First-principles data

Task: estimate the HSE06 on r2SCAN+rVV10 geometries result for a free-standing (101) slab of monoclinic (P21/c) HfO2 with 8 cation layers (bare surfaces) (remark: this method missed its lab check; the k-mesh can miss a band edge).
Answer: ionisation energy (from the bulk band edge, mean of both faces) 6.97 eV

Q: What does HSE06 on r2SCAN geometries give for Zr-doped ZnO (P63mc, 6.25% of Zn sites substituted, 2.6×10²¹ cm⁻³) (neutral dopants in a periodic supercell, undoped r2SCAN lattice parameters, without SOC) (remark: not checked against measurements)?
A: The Fermi level above the conduction band edge (undoped host with as many electrons in rigid bands) is 2.430 eV and the density of states at the Fermi level (undoped host with as many electrons in rigid bands) is 4.8e+21 per eV per cm³.

Q: What does RPBE//rev-vdW-DF2 give for N(CH3)2 ligand loss from Al(N(CH3)2)I* to give AlI* and N(CH3)2* on the Al-terminated (110) surface of Al3Ta?
A: The activation barrier from the adsorbed reactant is 1.08 eV.

Q: What does r2SCAN give for an O atom (of a hydroxyl; neighbours Ga at 2.05 Å (which has 5 O), Ga at 2.20 Å (4 O), In at 2.40 Å (7 O); H at 0.984 Å; 0.98 Å from the defect) at interstitial H (charge -1; as a hydroxyl; nearest metals Ga at 2.5 Å, Ga at 2.6 Å, Ga at 2.6 Å, Ga at 2.6 Å and In at 2.6 Å) in amorphous In-Ga-Zn oxide (In:Ga:Zn = 1:2:1) (remark: not checked against measurements; a learned potential made the glass; metals trap two of the electrons, and in HSE06 such forms are almost never as stable as charge +1; without the cell's charged background, about 0.2 eV higher per unit of positive charge; with the core hole its sign may differ)?
A: The initial-state O 1s binding-energy shift (relative to its element's mean in the defect-free film) is -0.02 eV and the initial-state O 1s binding-energy shift (relative to the same atom without the defect) is 0.20 eV.

Task: estimate the ωB97M-V//ωB97X-D3(BJ) result for the gas-phase dissociation Hf(NEt2)2⁺ (rearranged) → Hf(NEt2) + NEt2⁺ (rearranged) (remark: not checked against measurements).
Answer: dissociation energy at 0 K 3.61 eV

Q: What does r2SCAN+rVV10//rev-vdW-DF2 give for MoF6 on Mo(110) with 10.7 preadsorbed F atoms per nm² (lateral cell area: 1.12 nm²) (remark: the same calculation in rev-vdW-DF2 missed its lab check on clean surfaces; the layer rearranges into a higher form than its reference, and a lower one may exist; the layer has a lower arrangement that the search missed)?
A: The adsorption energy (negative if bound) is -2.42 eV and the change in adsorption energy from the clean surface (positive if weaker) is 0.96 eV.

Q: What does PBEsol give for the band of the bend of OH bonded to three Al (the lower in wavenumber of 2 such; one mode per cell) on amorphous Al2O3 with 7.2 OH/nm² (A_cell = 1.1 nm²) (remark: such values missed their lab check in r2SCAN+rVV10; one small patch, and a learned potential made the glass)?
A: The harmonic wavenumber is 1176 cm-1.

Q: What does HSE06 give for Na_Zr in ferroelectric orthorhombic ZrO2 (Δμi = 0 for all elements, relative to the elemental phases) (remark: a hybrid suits this metal reservoir poorly; not checked against measurements)?
A: The formation energy with Fermi level in mid gap is 7.28 eV, the most stable charge with Fermi level in mid gap is -3 e, the formation energy with Fermi level at valence band top (charge 0) is 11.45 eV, the formation energy with Fermi level at valence band top (charge -1) is 12.53 eV and the formation energy with Fermi level at valence band top (charge -3) is 15.57 eV.

Q: What does HSE06 give for interstitial H in amorphous In-Ga-Zn-O with an In:Ga:Zn atomic ratio of 2:1:3 (mean over 4 sites in a 1 In + 1 Zn environment) (remark: a learned potential made the glass; probably too shallow; leaves out levels buried in the valence band)?
A: The filled Kohn-Sham level of H relative to the conduction band minimum (charge -1) is -1.81 eV.

Task: estimate the r2SCAN molecular dynamics result for one impact of a neutral 14.3 eV Xe atom on clean Pt(111) (incident axis tilted 45° from the surface normal, two top-layer Pt atoms 1.40 and 1.12 Å off axis, slab T = 0 K) (remark: one trajectory, not a mean).
Answer: kinetic energy of the atoms that stay (at the run's end, after 332 fs) 2.98 eV, gain in potential energy (at the run's end, after 332 fs) 2.35 eV and energy carried off by the damping that stands for the surrounding solid (at the run's end, after 332 fs) 1.96 eV

Q: What does transition-state theory on HSE06-D3(BJ)//r2SCAN+rVV10 give for the reaction Be (adatom) + Ga (top layer) → Be (top layer) + Ga (adatom) (an adatom's exchange into the top layer) on clean GaN(10-10) (1.32 nm² cell) (remark: not checked against measurements)?
A: The log10 of the rate constant of crossing the barrier in s⁻¹ (700 °C) is 10.6, the log10 of the rate constant of crossing the barrier in s⁻¹ (900 °C) is 11.0 and the log10 of the rate constant of crossing the barrier in s⁻¹ (1100 °C) is 11.3.

Q: What does PBEsol + harmonic transition-state theory on rescaled r2SCAN geometries and vibrations give for an extra Cl atom in amorphous Ta2N (mean over cells, no tunneling) (remark: not checked against measurements; the glass itself settled at a site, which makes this unsure; a saddle's energy may be too low, if the glass itself settled; a most stable site has a host atom moved to another place, and a lower one may have been missed; an unconverged hop may be higher; a cell of the glass isn't fully settled; for H in metallic glasses such barriers are mostly above the measured ones; a learned potential made the glass; may be off by several orders of magnitude)?
A: The log10 of the diffusivity in m²/s (25 °C) is -63.7, the log10 of the diffusivity in m²/s (100 °C) is -52.3 and the log10 of the diffusivity in m²/s (400 °C) is -32.2.

Task: estimate the HSE06 result for monoclinic P21/c ZrO2 co-doped with La (12.5%) and Nb (12.5%) on the cation sublattice (0 GPa, Zr24La4Nb4O64 quasirandom supercell, single configuration) (remark: not checked against measurements).
Answer: shortest edge of the pseudocubic cell 5.207 Å, middle edge of the pseudocubic cell 5.226 Å and longest edge of the pseudocubic cell 5.426 Å

Q: What does r2SCAN with semicore states give for an O atom (bonded to 2 In and 1 Ga at 1.82 to 2.08 Å) in amorphous In-Ga-Zn oxide (In:Ga:Zn = 4:1:1) (defect-free, quenched sample 2) (remark: such values missed their lab check; a learned potential made the glass)?
A: The quadrupole coupling C_Q of ¹⁷O is 3.83 MHz.

Q: What does HSE06 give for an O atom (bonded to 4 Hf at 2.09 to 2.62 Å; 1.1 Å into the amorphous HfO2 from the interface) in a stack of amorphous HfO2 on amorphous Al2O3 (remark: one small model of the interface)?
A: The intrinsic-atomic-orbital (IAO) charge of O (ground state) is -0.78 e.

Q: What does r2SCAN+rVV10//rev-vdW-DF2 give for the elementary step B2* → 2 B* on CoAl(110) with mixed Al/Co termination (remark: the same calculation in rev-vdW-DF2 missed its lab check; the surface itself rearranges; the saddle has no imaginary mode on a rigid slab; the energy of spin polarization is rev-vdW-DF2's; the slab's lower magnetic state isn't used)?
A: The activation barrier from the adsorbed reactant is 0.09 eV.

Q: What does binary-encounter-Bethe (BEB) theory on Hartree-Fock orbitals with an ωB97M-V threshold give for gaseous GaH2(OH2) (name: aquadihydridogallium) (remark: not checked against measurements)?
A: The total electron-impact ionization cross section at 50 eV is 6.36 Å², the total electron-impact ionization cross section at 70 eV is 6.60 Å², the total electron-impact ionization cross section at 100 eV is 6.38 Å², the total electron-impact ionization cross section at 200 eV is 5.17 Å², the total electron-impact ionization cross section at 500 eV is 3.23 Å² and the total electron-impact ionization cross section at 1000 eV is 2.05 Å².

Q: What does r2SCAN give for Sc/Nb co-substituted Pca2₁ Hf0.5Zr0.5O2 (Sc on 12.5% of cation sites, Nb on 12.5% of cation sites) (zero external stress, one special quasi-random Hf12Zr12Sc4Nb4O64 cell, domain-wall-free switching with interchange of the spacer and polar layers) (remark: not checked against measurements; another path to the same state is lower)?
A: The switching barrier is 51.8 meV per formula unit.

Task: estimate the PBEsol result for polar orthorhombic HfO2 (No. 29) with Sr on 6.25% of cation sites, filling adjacent cation planes perpendicular to the b axis one after another, and compensating vacancies on 3.12% of O sites (no applied stress, Hf30Sr2O62 model cell, single-domain crystal, axis convention: 1 the longest axis, 3 parallel to P on the fluorite-referenced branch) (remark: not checked against measurements).
Answer: elastic constant C11 325 GPa, elastic constant C22 348 GPa, elastic constant C33 365 GPa, elastic constant C23 121 GPa, elastic constant C13 101 GPa and elastic constant C12 127 GPa

Q: What does PBEsol give for a 4-atom Cu cluster on β-Si3N4(0001) with 6.0 Si-H and 6.0 NH per nm² (without surface reaction) (remark: the same calculation in r2SCAN+rVV10 missed its lab check; rests on an intact structure that is metastable against reacting with the surface; the flat form isn't level)?
A: The energy of the heaped or upright form less the flat-lying form is -0.20 eV.

Task: estimate the DD-r2SCAN result for interstitial H in HfSiO4 (I41/amd) (net spin 0 μB at charge +1 and 1 μB at charge 0) (remark: one charge is never the lowest (negative U)).
Answer: mass-weighted displacement ΔQ between the charge states (+1/0) 3.57 amu^½ Å and largest displacement of an atom between the charge states (+1/0) 0.73 Å

Q: What does PBE0-D3(BJ)//ωB97X-D3(BJ) give for the gas-phase dissociative ionization e⁻ + SeH(NCO) → Se(NCO) + H⁺ + 2 e⁻ (remark: not checked against measurements)?
A: The thermochemical threshold energy at 0 K is 16.54 eV.

Task: estimate the RPA+rSE@PBEsol//r2SCAN+rVV10 result for SiH4 adsorbed on amorphous SiO2 with 2.1 OSiMe3 and 2.1 OH per nm² (coverage 0.69 per nm², intact) (remark: not checked against measurements; distant slab atoms move, so it may depend on the cell's size; one small patch, and a learned potential made the glass; the surface is metastable, as it has a lower form).
Answer: adsorption energy (negative if bound) -0.32 eV

Q: What does scalar-relativistic MP2 give for a neutral Xe atom interacting with a neutral Ba atom in vacuum (zero of energy at infinitely separated atoms, lowest electronic state obtained) (remark: not checked against measurements)?
A: The interaction energy (0.9 Å apart) is 544.5 eV, the interaction energy (1 Å apart) is 365.3 eV, the interaction energy (1.1 Å apart) is 254.2 eV, the interaction energy (1.2 Å apart) is 182.1 eV, the interaction energy (1.3 Å apart) is 133.0 eV and the interaction energy (1.4 Å apart) is 98.28 eV.